DFT results

amorphous SiO₂ with 4.1 OH/nm², tetrakis(dimethylamido)zirconium adsorbed on a full inhibitor layer of acetic acid (bound by AcOH + OH* → C2H3O2* + H2O; 3.4 per nm²), lateral cell area: 1.45 nm² by transition-state theory on ωB97M-V//r2SCAN+rVV10 (remark: not checked against measurements; one patch of a glass that a learned potential made; the slab has a lower form; with estimated vibrations) => Arrhenius activation energy of molecular desorption at 250 °C 1.07 eV, 150 °C rate constant for desorption as the intact molecule, as log10(k/s⁻¹) 9.5, 250 °C rate constant for desorption as the intact molecule, as log10(k/s⁻¹) 11.9